First-principles data

crystal  symmetry  case  functional  remark  Fermi contact term for ⁶⁹Ga [MHz]  ⁶⁹Ga anisotropic hyperfine parameter b (A∥ = a + 2b) [MHz]
wurtzite GaN  P63mc  Pt on Ga's site, charge +1, spin 1, about Cs symmetry, nucleus: Ga with 4 N at 1.94 to 1.95 Å, 3.28 Å from the atom with the most spin, mean of 2 alike  PBEsol on HSE06 geometries  the ground state is unsure; rough, as it's sensitive to the k-mesh; the isotropic part lacks core polarization  -2.05  1.40